{"formula": "beta-quartz SiO₂", "xc": "HSE06@PBE", "computed band gap E_g [eV]": 7.5, "expt.": "SiO2 (amorphous, fused silica): band gap = 9.0 eV (298 K)"}
{"formula": "ordered Cd₀.₅Hg₀.₅S", "sg": "Pmn2₁", "xc": "HSE06", "computed band gap E_g [eV]": 1.2}
{"formula": "CuPt-ordered Ga₀.₅Al₀.₅As", "case": "[0001] axis strained uniaxially by +1.2%", "xc": "GW (G₀W₀@PBE)", "computed band gap E_g [eV]": 1.7}
{"formula": "Ge2Sb2Te5", "sg": "Cm", "case": "+3% uniaxial strain along [001], other dimensions held", "xc": "HSE06", "remark": "doubtful: the gap is so narrow that the bands may be crossed or inverted", "computed band gap E_g [eV]": 0.1, "expt.": "unstrained Ge2Sb2Te5 (amorphous): optical gap = 0.7 eV (approximate)"}
{"formula": "SnPtS₄", "sg": "P3m1", "xc": "HSE06@PBE", "computed band gap E_g [eV]": 1.4}
{"formula": "FePtNi₂", "sg": "Pmmm", "xc": "LDA", "computed band gap E_g [eV]": 0.0}
{"formula": "SnGe₂SiO₈", "sg": "P2/m", "case": "(001)-plane biaxial strain: +1%", "xc": "GW (G₀W₀@PBEsol)", "computed band gap E_g [eV]": 3.6}
{"formula": "CsLiCu2Cl6", "sg": "I-4m2", "case": "at 1.5 GPa", "xc": "PBE+D3(BJ)", "computed band gap E_g [eV]": 0.0}
{"formula": "cubic ZrO₂", "sg": "Fm-3m", "xc": "PBE", "computed band gap E_g [eV]": 3.4, "expt.": "band gap = 5.8 eV (cubic fluorite, indirect)"}
{"formula": "InGa₃Al₂P₂As₄", "sg": "P1", "xc": "HSE06@PBE", "computed band gap E_g [eV]": 1.8}
{"formula": "Pt4GeV", "sg": "P-6m2", "case": "+1.2% biaxial strain in the (0001) plane", "xc": "LDA", "computed band gap E_g [eV]": 0.0}
{"formula": "GeSi₄C₄Sn", "sg": "Imm2", "xc": "r²SCAN+rVV10", "computed band gap E_g [eV]": 0.0}